DFT results

At the MACE-MPA-0 (machine-learned potential) level, Pd2InSb in Pmma shows a frequency of the lowest Γ-point optical mode (negative values denote imaginary frequencies) of 14.93 cm-1. At the SevenNet-0 (machine-learned potential) level, LuYMgO4 in I4mm shows a frequency of the lowest Γ-point optical mode (negative values denote imaginary frequencies) of -156.8 cm-1. According to rev-vdW-DF2, ZrSeTe in P63mc has a frequency of the lowest Γ-point optical mode (negative values denote imaginary frequencies) of 16.16 cm-1. According to SevenNet-l3i5+D3(BJ) (machine-learned potential), AlGaCu2O4 in P-3m1 has a frequency of the lowest Γ-point optical mode (negative values denote imaginary frequencies) of 57.97 cm-1. According to rSCAN, wurtzite SiC (under biaxial strain of +0.75% in the (0001) plane) has a frequency of the lowest Γ-point optical mode (negative values denote imaginary frequencies) of 271.5 cm-1. At the GGA-PBEsol level, a nanosheet of CoBr2 shows a frequency of the lowest Γ-point optical mode (negative values denote imaginary frequencies) of 94.17 cm-1. At the GGA-PBE level, tetragonal PbTiO3 in P4mm shows a frequency of the lowest Γ-point optical mode (negative values denote imaginary frequencies) of 94.91 cm-1, a mean electronic dielectric constant ε∞ of 6.148, a n_avg (long-wavelength limit, mean over directions) of 2.480 and a birefringence Δn (ne − no) of -0.065. Experimentally, it has an electronic permittivity of 7 (300 K) and a refractive index of 2.75 (tetragonal, at 589 nm). At the PET-OMat-S (machine-learned potential) level, CrNaSSe in R3m shows a frequency of the lowest Γ-point optical mode (negative values denote imaginary frequencies) of 122.6 cm-1. At the GGA-PBE level, ordered Sn0.5Si0.5O2 in Cmmm (under 4 GPa) shows a frequency of the lowest Γ-point optical mode (negative values denote imaginary frequencies) of 132.1 cm-1. At the LDA level, Cd3Se2Te in P3m1 shows a frequency of the lowest Γ-point optical mode (negative values denote imaginary frequencies) of 27.03 cm-1. According to LDA, Al4NiRhMo2 in R-3m has a frequency of the lowest Γ-point optical mode (negative values denote imaginary frequencies) of 84.88 cm-1. According to SevenNet-l3i5 (machine-learned potential), In4AlSbAs4 in Cm has a frequency of the lowest Γ-point optical mode (negative values denote imaginary frequencies) of 48.27 cm-1. According to PET-OMat-S (machine-learned potential), PbMgS2 in P4/mmm has a frequency of the lowest Γ-point optical mode (negative values denote imaginary frequencies) of -93.29 cm-1. According to GFN1-xTB (tight binding), 3R-MoS2 (under +1.5% shear between [0001] and [11-20]) (remark: doubtful: it relaxed to a cell whose proportions differ from the given one's by over 8%) has a frequency of the lowest Γ-point optical mode (negative values denote imaginary frequencies) of 239.6 cm-1. At the MACE-MPA-0 (machine-learned potential) level, SnCdLa2O6 in P4/mmm shows a frequency of the lowest Γ-point optical mode (negative values denote imaginary frequencies) of -199.2 cm-1. At the SevenNet-l3i5 (machine-learned potential) level, behierite (BTaO4) shows a frequency of the lowest Γ-point optical mode (negative values denote imaginary frequencies) of 154.4 cm-1.